Calculated properties

r²SCAN on r²SCAN+rVV10 geometries predicts that a C atom (bonded to 3 H and C; one of 3 alike) of intact adsorbed NEt3 on dehydrated amorphous SiO2 surface exposing strained silicon atoms and bearing 1.4 free OH groups per square nanometer (adsorption density 0.69 nm⁻²) (remark: one small patch, and a learned potential made the glass; the surface is metastable, as it has a lower form) has a ground-state Bader charge of C of 0.00 e, a q_Bader(C) with the core hole (hole charge included) of -1.14 e, an adsorbate Bader electron gain in the core-hole state (overstates charge transfer) of 0.07 and a difference between the highest and lowest initial-state C 1s shifts of like atoms of 0.36 eV.